r2SCAN+rVV10 gives the reaction Hf(NMe2)4 → HfC8H24N4(H)* (in which the surface's O-H bond parts, with what it took from the surface in brackets; Hf(NMe2)4 = tetrakis(dimethylamido)hafnium) at a full inhibitor layer of pinacolborane (bound by HBpin + H* → BC6H12O2* + H2; 3.3 per nm²), less one molecule per cell, on amorphous HfO2 with 6.7 OH per nm² (1.19 nm² cell) (remark: not checked against measurements; one patch of a glass that a learned potential made) a ΔE, separated reactants → adsorbed products of -0.53 eV.